Crystal; Symmetry; Case; Method; Remark; ω_max(Γ) [cm^-1]
SnGeSi6; #160; -; PET-MAD-S 1.6 (machine-learned potential); without LO-TO splitting; 478
W2MoS9; #65; -; PET-OMAD-S (machine-learned potential); without LO-TO splitting; 454
CuAu-I-type Ga2SbAs; -; under biaxial strain of +1.6% in the (100) plane; AM05; without LO-TO splitting; 231
SiH; P-3m1; -; DFT-LDA; without LO-TO splitting; 2117